DFT results

reduced-density amorphous SiO2, one Ne atom
functional: PBE0-D3(BJ) on r2SCAN+rVV10 geometries
remark: not checked against measurements; the glass is a bond-switching model
ΔE_sol (free gas → lowest-energy site, negative if exothermic, median over 5 cells): -0.08 eV